DFT results

At the PBEsol + Boltzmann transport level, L21 Ni2ZnGe (remark: the same calculation in r2SCAN missed its lab check) shows an electron-phonon resistivity ρe-ph at T = 295 K of 16.5 uOhm cm and an electron-phonon resistivity ρe-ph at T = 373 K of 21.1 uOhm cm.